Simulation summary

| formula | space group | case | functional | remark | result |
|---|---|---|---|---|---|
| Pb2InSbO6 | P4/mmm | - | MACE-MPA-0 (machine-learned potential) | - | frequency of the lowest Γ-point optical mode (negative values denote imaginary frequencies) -124.8 cm-1 |
| rhombohedral Cu4Mn | R-3m, rhombohedral | under an applied pressure of 4.5 GPa | LDA | - | DOS within ~0.2 eV of E_F 0.704 states/eV per atom; spin polarization near the Fermi level 7.47 %; highest spin moment of any atom 1.890 μ_B |
| trigonal TiVC | P3m1, trigonal | - | MACE-MPA-0 (machine-learned potential) | without LO-TO splitting | highest phonon wavenumber at q = 0 (without LO–TO splitting) 561 cm-1 |
| NaLaS2 | R-3m | - | revPBE | - | electron effective mass 0.71 m_e |
| chalcopyrite CGSe | - | +3% strain along [110], no Poisson relaxation | PBEsol | - | uniaxial stress (+ tensile, − compressive) 3.326 GPa |
| tetragonal Pb2HfNbO6 | P4/mmm, tetragonal | +1.2% (110) biaxial strain | MACE-MPA-0 (machine-learned potential) | - | strain energy per atom 2.895 meV per atom; mean in-plane stress (negative in compression) 2.716 GPa |
| fluorite-type Al2Cu | Fm-3m, cubic | +1.5% (001) biaxial strain | PBEsol | - | DOS within ~0.2 eV of E_F 0.284 states/eV per atom; Fermi velocity averaged over the Fermi surface 11.24 10⁵ m/s; strain energy per atom 3.305 meV per atom; mean in-plane stress (negative in compression) 2.581 GPa |
| tetragonal Be3CdO4 | I-42m, tetragonal | lattice parameters set to Be3MgO4 values | HSE06 | - | calculated minimum direct band gap 5.209 eV |
| cubic Fe4Co3Ni | Im-3m, cubic | - | RPBE | - | magnetic moment 2.1 μB/atom |
| monoclinic CoNi3GeSi3 | Pm, monoclinic | - | PBE | - | calculated energy gap 0.0 eV |
| monoclinic Pt3IrSi4 | Pm, monoclinic | +3% (001) biaxial strain | PBE | - | cell length a 5.719 Å; unit-cell parameter b 3.718 Å; length of lattice vector c 5.869 Å; mass density 11.84 g/cm³; nearest-neighbor distance averaged over all atoms 2.433 Å; minimum first-shell coordination distance d_min of Pt 2.421 Å |
| trigonal Cu2ZnSnO4 | P-3m1, trigonal | -2.4% biaxial strain parallel to (0001), zero out-of-plane strain | PBEsol | - | calculated energy gap 0.0 eV |
| monoclinic GeSn2N4 | P21/m, monoclinic | +1.5% uniaxial strain parallel to [001] | r²SCAN | - | strain energy per atom 1.326 meV per atom; uniaxial stress (+ tensile, − compressive) 1.958 GPa |
| trigonal YScGaN3 | P3m1, trigonal | - | r²SCAN | without LO-TO splitting | highest phonon wavenumber at q = 0 (without LO–TO splitting) 631 cm-1 |
| Cs2CdSeSO6 | R3m | at 3 GPa | HSE06@PBE | - | calculated minimum direct band gap 5.175 eV |
| tetragonal Zn4SnSiO8 | I-4, tetragonal | - | HSE06@PBE | - | calculated minimum direct band gap 3.637 eV |